Calculated properties

## HfC (Fm3̄m, No. 225), zinc diffusion via vacancies, substitutional on the Hf site, paired with V_Hf
r²SCAN results
remark: not checked against measurements
solute-vacancy binding energy (positive if they attract): 2.41 eV